Relaxed structures from a DFT study of these cases:
- bulk wurtzite Al0.67Sc0.33N; ordered alloy with zigzag chains of the rarer cation, at +1% biaxial strain in its (0001) plane
- bulk bcc Mo; stress-free
- a shorted capacitor of wurtzite Al0.67Sc0.33N (0001) between Mo(110) electrodes; 8 cation planes thick, ordered alloy with zigzag chains of the rarer cation, at +1% biaxial strain, bcc Mo strained to fit the film, abrupt single-domain model

They can include metastable forms, forms that only their symmetry keeps from distorting, and reference structures, such as a clean host or a free molecule. Many lattices were held, and may come from another functional. Learned potentials proposed many of the starting structures, and made any amorphous part.

A periodic stack of film and electrode (48 Al, 60 Mo, 72 N and 24 Sc atoms), relaxed in r2SCAN+rVV10 with its third lattice vector free:
204
Lattice="5.6928 0 0 -2.8464 14.8623 0 1.9812 4.6046 31.0594" pbc="T T T"
N 3.071 1.849 1.789
N 0.194 3.075 1.768
N 0.092 6.782 1.776
N 2.898 8.075 1.807
N 0.091 12.991 1.828
N 2.948 11.657 1.863
N 2.698 4.967 2.031
N 2.753 14.822 2.025
N -0.196 9.868 2.066
Sc 4.839 4.907 2.204
Sc -0.808 14.856 2.233
Sc 1.921 9.891 2.309
Al 4.827 1.668 2.415
Al 1.956 3.243 2.4
Al 1.86 6.64 2.429
Al -1 8.176 2.425
Al 1.901 13.13 2.395
Al -0.97 11.575 2.45
N 4.71 1.774 4.28
N 1.856 3.125 4.269
N 1.794 6.739 4.292
N -1.063 8.055 4.292
N -1.027 11.682 4.321
N 1.827 13.035 4.278
N 4.925 4.914 4.412
N -0.748 14.846 4.427
N 2.037 9.881 4.481
Sc 2.816 4.938 4.721
Sc 2.832 14.826 4.724
Sc -0.078 9.866 4.765
Al 2.91 1.673 4.852
Al 0.058 3.236 4.852
Al 0.005 6.608 4.863
Al 2.845 8.184 4.88
Al 2.863 11.579 4.869
Al 0.038 13.145 4.857
N 2.969 1.78 6.731
N 0.121 3.133 6.731
N 0.085 6.714 6.741
N 2.941 11.68 6.748
N 0.103 13.044 6.739
N 2.931 8.084 6.754
N 2.72 4.932 6.899
N -0.148 9.875 6.934
N 2.73 14.837 6.904
Sc 4.82 4.914 7.228
Sc 1.966 9.886 7.22
Sc -0.856 14.847 7.212
Al 4.764 1.672 7.304
Al 1.914 3.236 7.308
Al 1.887 6.615 7.311
Al 4.73 8.174 7.322
Al -0.953 11.587 7.311
Al 1.901 13.148 7.309
N 4.686 1.773 9.188
N 1.837 3.135 9.194
N 1.814 6.716 9.191
N 4.66 8.073 9.201
N -1.022 11.688 9.195
N 1.827 13.048 9.189
N 4.902 4.918 9.387
N 2.051 9.883 9.393
N -0.776 14.847 9.371
Sc 2.794 4.931 9.694
Sc -0.067 9.88 9.668
Sc 2.809 14.839 9.673
Al 2.891 1.677 9.772
Al 5.733 3.226 9.777
Al 0.023 6.618 9.775
Al 2.863 8.173 9.768
Al 2.872 11.591 9.764
Al 0.034 13.149 9.766
N 2.935 8.071 11.647
N 2.947 11.694 11.642
N 0.108 13.053 11.644
N 2.967 1.774 11.653
N 5.81 3.127 11.66
N 0.095 6.716 11.651
N -0.145 9.876 11.845
N 2.733 14.839 11.837
N 2.715 4.932 11.867
Sc 1.986 9.885 12.098
Al 1.91 3.222 12.243
Sc 4.833 4.921 12.153
Al 1.88 6.63 12.248
Al 4.728 8.164 12.224
Al -0.95 11.598 12.21
Al 1.902 13.149 12.229
Sc -0.856 14.846 12.153
Al 1.914 16.531 12.239
N 1.844 3.118 14.119
N 1.787 6.739 14.131
N 4.643 8.055 14.102
N 4.672 11.703 14.081
N 1.825 13.05 14.107
N 1.847 16.624 14.116
N 4.912 4.917 14.33
N 2.072 9.884 14.262
N -0.769 14.852 14.344
Sc -0.058 9.876 14.496
Sc 2.782 4.938 14.582
Sc 2.808 14.83 14.628
Al 5.743 3.216 14.702
Al 5.692 6.63 14.734
Al 2.86 8.185 14.686
Al 2.882 11.585 14.658
Al 0.034 13.131 14.7
Al 0.066 16.549 14.72
N 2.966 11.68 16.528
N 5.835 3.091 16.571
N 5.736 6.753 16.641
N 2.921 8.08 16.586
N -0.141 9.87 16.605
N 0.113 13.005 16.582
N 0.184 16.674 16.614
N 2.634 4.944 16.707
N 2.742 14.811 16.804
Sc 1.952 9.906 17.015
Sc 4.783 4.883 17.102
Al 4.762 11.506 17.127
Sc -0.822 14.84 17.081
Al 1.928 3.245 17.163
Al 1.853 6.621 17.155
Al 4.712 8.267 17.169
Al 1.919 13.122 17.178
Al 1.981 16.507 17.219
Mo 1.92 4.916 19.526
Mo 2.74 14.796 19.484
Mo 5.682 7.308 19.642
Mo 2.839 7.455 19.677
Mo 0.852 9.919 19.734
Mo 0.819 17.294 19.685
Mo 3.652 17.362 19.67
Mo 3.751 9.939 19.757
Mo 1.813 12.337 19.803
Mo 4.686 12.398 19.797
Mo -0.094 14.819 19.848
Mo 4.715 4.894 19.853
Mo 2.756 3.671 21.807
Mo 5.637 3.667 21.842
Mo 0.913 6.16 21.806
Mo 3.695 6.181 21.829
Mo 1.822 8.646 21.832
Mo 4.701 8.631 21.84
Mo -1.049 16.053 21.837
Mo 1.842 16.06 21.824
Mo -0.071 11.115 21.908
Mo 2.81 11.099 21.89
Mo 0.921 13.6 21.906
Mo 3.708 13.604 21.89
Mo 1.81 4.922 24.025
Mo 4.641 4.921 24.036
Mo 5.597 7.402 24.03
Mo 0.876 17.299 24.039
Mo 3.712 17.305 24.044
Mo 2.761 7.397 24.054
Mo 0.897 9.874 24.066
Mo 3.728 9.875 24.079
Mo 1.848 12.359 24.099
Mo 4.709 12.354 24.111
Mo -0.046 14.844 24.089
Mo 2.819 14.832 24.084
Mo 6.481 6.169 26.196
Mo 4.637 8.623 26.249
Mo -0.113 18.541 26.225
Mo 2.73 18.557 26.193
Mo 3.652 6.147 26.288
Mo 1.776 8.604 26.265
Mo 2.809 11.113 26.296
Mo 5.674 11.097 26.32
Mo 0.961 13.615 26.335
Mo 3.829 13.577 26.334
Mo 1.908 16.068 26.27
Mo 4.736 16.092 26.287
Mo 7.173 5.118 28.284
Mo 3.634 9.979 28.349
Mo 2.725 7.394 28.416
Mo 3.09 14.803 28.417
Mo 0.989 17.255 28.352
Mo 0.843 9.679 28.466
Mo 4.923 12.241 28.462
Mo 1.895 12.377 28.502
Mo -0.021 14.898 28.506
Mo 3.728 17.477 28.5
Mo 4.358 4.734 28.568
Mo 5.354 7.379 28.554
N 6.781 6.441 30.122
N 3.615 11.427 30.154
N 3.914 7.738 30.308
N 0.715 12.608 30.317
N 0.862 16.262 30.34
N 3.82 17.624 30.556
N 3.908 14.528 30.716
N 4.159 4.617 30.789
N 1.158 9.515 30.831
Sc 4.774 9.613 30.896
Sc 1.8 14.452 30.941
Sc -0.814 19.403 30.879
Al 4.963 6.29 31.006
Al 2.072 7.881 30.973
Al 1.883 11.211 30.977
Al 4.671 12.839 31.025
Al 2.013 17.72 30.997
Al 4.799 16.158 31.052
